With r²SCAN+U, we obtain for SrCoSbO5 (space group C2/c, monoclinic) (remark: elastically unstable) an elastic constant (C11) of 160 GPa, an elastic constant (C12) of 77.3 GPa, an elastic constant (C13) of 65.6 GPa, an elastic constant (C22) of 254 GPa, an elastic constant (C23) of 94.2 GPa and an elastic constant (C33) of 221 GPa.
Calculations on Ag8SiS6 (space group Pna21) with r²SCAN shifted to the HSE06 gap yield a refractive index at 589 nm (along a) of 3.02, a refractive index at 589 nm (along b) of 3.02 and a refractive index at 589 nm (along c) of 2.98.
With r2SCAN meta-GGA, we obtain for TiIr3Zn2 (space group Cmmm, orthorhombic) a unscreened plasma energy of free electrons of 4.67 eV, a least unscreened plasma energy over polarisations of 4.36 eV, a lowest plasmon of 20.08 eV, a sunlight absorbed by an opaque piece of 47 %, a daylight through a 10 nm film of 20 % and a width of hyperbolic range of 0.00 eV.
With r2SCAN meta-GGA, we obtain for MnHf3N4 (space group I4/mmm, tetragonal) a resistivity times mean free path along worst axis of 17.0 ×10⁻¹⁶ Ω m².
With r2SCAN meta-GGA, we obtain for Gd4FeO4Se4 (space group C2/m, monoclinic) a volume of 20 Å³/atom.
Calculations on Pd8AuBi2 (space group Imm2, orthorhombic) with r2SCAN meta-GGA yield a mean Bader basin volume (Pd) of 16.5 Å³, a mean Bader basin volume (Au) of 19.8 Å³ and a mean Bader basin volume (Bi) of 19.5 Å³.
Calculations on yttrium(II) oxide (space group P-3m1, trigonal) with r²SCAN+rVV10 shifted to the HSE06 gap yield a calculated onset above band gap of 0.29 eV, an onset of direct absorption at 10 per μm of 1.63 eV, a direct absorption at 589 nm of 34 per μm and an efficiency of an ideal solar cell 0.5 μm thick by direct absorption of 24.2 %.
With r2SCAN meta-GGA, we obtain for LiPO2F2 (space group C2/c) a nearest neighbours (P–O) of 1.48 Å, a nearest neighbours (P–F) of 1.54 Å and a nearest neighbours (Li–O) of 1.91 Å.
With r2SCAN meta-GGA, we obtain for Cd2ZnTeO6 (space group R3, rhombohedral) an electrons per atom (filled shells, Te 5p) of 1.2, a band centre from the valence band top (filled shells, Te 5p) of -5.34 eV, an electrons per atom (filled shells, O 2p) of 5.2 and a band centre from the valence band top (filled shells, O 2p) of -2.43 eV.
Calculations on Ca3GaAlGe2 (space group Imm2, orthorhombic) with r2SCAN meta-GGA yield a colour CIELAB (L*) of 72, a colour CIELAB (a*) of 0.00, a colour CIELAB (b*) of -2 and a colour CIELAB (C*) of 2.
With r2SCAN meta-GGA, we obtain for BaRu2Si2 (space group Fddd, orthorhombic) a permittivity at 633 nm (ε1) of 8.0 and a permittivity at 633 nm (ε2) of 14.
Calculations on YPd3Sb2 (space group C2/m, monoclinic) with r2SCAN meta-GGA yield a mean Bader charge (Y) of 1.77 e, a mean Bader charge (Pd) of -0.53 e and a mean Bader charge (Sb) of -0.09 e.
Calculations on Dy2Al (space group Pnma, orthorhombic) with r2SCAN meta-GGA (remark: metallic, and in good metals electrons carry most of the heat) yield a bulk over shear modulus of 1.83, a longitudinal sound speed of 3.66 km/s, a transverse sound speed of 2.05 km/s, a mean sound speed of 2.29 km/s, a Debye temperature of 229 K and a minimum lattice thermal conductivity of 0.49 W/(m K).
With r2SCAN meta-GGA, we obtain for Ti2TaAu (space group P4/mmm, tetragonal) a mean Bader basin volume (Ti) of 11.2 Å³, a mean Bader basin volume (Ta) of 21.7 Å³ and a mean Bader basin volume (Au) of 23.9 Å³.
With r2SCAN meta-GGA, we obtain for Pr2(I2O6)(IO3)4 (space group P21/c, monoclinic) an energy of formation of -1.0 eV/atom. Experiment gives Pr(IO3)3 (phase not stated) a formation enthalpy of -333.8 kcal/mol (298 K).
With r²SCAN+U shifted to the HSE06 gap, we obtain for Rb2KNiF6 (space group I4/mmm) a refractive index at 589 nm (across c) of 1.51 and a refractive index at 589 nm (along c) of 1.55.